Calculated properties

Crystal, Space group, System, Method, Result
In3N2As, P3m1, -, r2SCAN+rVV10, ρ0λ along c 137.1 10⁻¹⁶ Ω m²
TaNbB2, P-6m2, -, r²SCAN, ρ0λ along c 24.80 10⁻¹⁶ Ω m²
RuO2, P42/mnm, -, r²SCAN, ρ0λ along c 14.15 10⁻¹⁶ Ω m²
hexagonal rhenium diboride, -, -1% uniaxial strain along [0001], PBEsol, ρ0λ along c 6.326 10⁻¹⁶ Ω m²; E(ε) − E(0) 3.020 meV atom⁻¹; uniaxial stress (tension positive) -10.72 GPa